Simulation summary

HgZn3SeS3 (space group Pmm2) by Stillinger-Weber (force field) -> volume per atom 22 Å^3/atom
GeSi3 (space group P2/m), (010) plane strained biaxially by -0.5% by GGA-PBEsol -> volume per atom 20 Å^3/atom
TaNbSSe3 (space group P3m1) by HSE06+D3(BJ) -> electronic density of states near the Fermi level (within about 0.2 eV) 0.675 states/eV per atom, G_VRH 31.62 GPa, Young's modulus (Voigt–Reuss–Hill average) 81.22 GPa, elastic constant C11 189.1 GPa, elastic constant C12 61.68 GPa, elastic constant C13 11.09 GPa
Ba2ZrPbO6 (space group I4/m) by DD-PBE0 -> calculated bandgap energy 4.1 eV
VMnIn2 (space group F-43m) by GGA-PBEsol (remark: doubtful) -> minimum optical phonon frequency ω_min at the Γ point (imaginary modes negative) 113.9 cm⁻¹
monoclinic NiWO4, +1.5% (010) biaxial strain, out-of-plane dimension fixed by MACE-MPA-0 (machine-learned potential) (remark: not the ground state) -> minimum optical phonon frequency ω_min at the Γ point (imaginary modes negative) 100.6 cm⁻¹
La2AlZn (space group Cmmm) by r²SCAN+D4+SOC -> volume per atom 27 Å^3/atom
half-Heusler ZrPtPb by PET-OMAD-S (machine-learned potential) -> G_VRH 55.37 GPa, Young's modulus (Voigt–Reuss–Hill average) 145.5 GPa, elastic constant C11 191.2 GPa, elastic constant C12 99.53 GPa, elastic constant C44 62.83 GPa, νH 0.314